{"compound": "Bi3Se4", "space_group": "C2/m", "method": "r²SCAN+rVV10", "C44 [GPa]": 7.9, "C55 [GPa]": 12.8, "C66 [GPa]": 7.4, "C15 [GPa]": -3.6, "C25 [GPa]": 0.3, "C35 [GPa]": 1.9}
{"compound": "Zn₆AgCu", "space_group": "Pmm2", "method": "r2SCAN", "C44 [GPa]": 45.0, "C55 [GPa]": 57.6, "C66 [GPa]": 58.6}
{"compound": "Ga₂Zn₂Mg₃", "space_group": "Immm", "method": "r2SCAN", "C44 [GPa]": 47.9, "C55 [GPa]": 16.9, "C66 [GPa]": 23.7}
{"compound": "ZrRh₃Ba₄O₁₂", "space_group": "R-3m", "method": "r2SCAN", "C11 [GPa]": 214, "C12 [GPa]": 84.3, "C13 [GPa]": 83.1, "C33 [GPa]": 237, "C44 [GPa]": 31.2, "C14 [GPa]": 2.3}
{"compound": "FeCo₃La₄O₁₂", "space_group": "P-1", "method": "r²SCAN+U", "C24 [GPa]": 9.0, "C25 [GPa]": 1.6, "C26 [GPa]": 7.6, "C34 [GPa]": -12.1, "C35 [GPa]": -4.1, "C36 [GPa]": 0.9}
{"compound": "SrPd3Al2", "space_group": "P6/mmm", "method": "r2SCAN", "C11 [GPa]": 167, "C12 [GPa]": 63.3, "C13 [GPa]": 77.7, "C33 [GPa]": 213, "C44 [GPa]": 52.5}
{"compound": "Pd₅SrGe₂", "space_group": "Immm", "method": "r2SCAN", "C11 [GPa]": 146, "C12 [GPa]": 84.6, "C13 [GPa]": 84.9, "C22 [GPa]": 216, "C23 [GPa]": 86.5, "C33 [GPa]": 152}
{"compound": "La3Rh8Au", "space_group": "R-3m", "method": "r2SCAN", "C11 [GPa]": 236, "C12 [GPa]": 133, "C13 [GPa]": 98.7, "C33 [GPa]": 223, "C44 [GPa]": 38.2, "C14 [GPa]": 14.0}